DFT results

- antiperovskite ZnNi3C: optB88-vdW volume 10.7 Å³ per atom